Simulation summary

## amorphous HfO₂ film surface with an areal OH density of 6.7/nm², reaction O-H* + Y(MeCp)3 → O-Y(MeCp)2* + MeCpH (Y(MeCp)3 = tris(methylcyclopentadienyl)yttrium) at a full inhibitor layer of butanethiol (bound by BuSH + OH* → C4H9S* + H2O; 3.3 per nm²), 1.19 nm² cell
r²SCAN+rVV10 results
remark: not checked against measurements; a surface atom is drawn up, over an unknown barrier; one patch of a glass that a learned potential made; the separated products may be too high
reaction energy including product desorption, relative to the separated reactants: 0.27 eV

## methylated amorphous SiO₂ with 2.8 Si-CH₃/nm² and 1.4 OH/nm² (model of SiOCH), reaction [C7H18NO2Si]* + Ru(tmm)(CO)3 → [C7H18NO2Si]Ru(tmm)(CO)2* + CO (Ru(tmm)(CO)3 = tricarbonyl(trimethylenemethane)ruthenium) at a full inhibitor layer of (3-aminopropyl)triethoxysilane (bound by APTES + H* → SiC7H18NO2* + C2H6O; 0.7 per nm²), 1.45 nm² cell
r²SCAN+rVV10 results
remark: not checked against measurements; one patch of a glass that a learned potential made; the slab may have a lower form
reaction energy from the separated reactants to the adsorbed products: 0.26 eV
reaction energy including product desorption, relative to the separated reactants: 0.45 eV

## pristine TiN(100), reaction Mo(CO)6 → Mo(CO)5* + CO* at a full inhibitor layer of ethanol (bound by EtOH → C2H5O* + ½ H2; 6.7 per nm²), 1.78 nm² cell
optB88-vdW//r²SCAN+rVV10 results
remark: not checked against measurements
reaction energy from the separated reactants to the adsorbed products: 0.37 eV